Calculated properties

crystal & symmetry & functional & hole effective mass (harmonic mean over directions) [m_e] \\
\hline
C18H12N2Te2 & C2 & rVV10 & 2.476 \\